Simulation summary

KCo2MnCl8 (R-3, #148) by DFT-r2SCAN => Curie transition temperature 249 K, magnetic transition temperature from mean-field theory (MFT) 424 K, Curie–Weiss temperature -402 K, energy span of the magnon dispersion 69 meV
La8NiIr3Au4 (R-3m, #166) by DFT-r2SCAN => computed bandgap energy 0.00 eV
Ca2SnGe2 (P4/mbm, #127) by DFT-r2SCAN => mean atoms-in-molecules (AIM) charge on Ca 1.37 e, mean atoms-in-molecules (AIM) charge on Sn -0.45 e, mean atoms-in-molecules (AIM) charge on Ge -1.14 e
RbBaNpO4 (I4mm) by r2SCAN+U => energy above the ground-state hull 0.0 meV/atom, mass density 6.63 g/cm³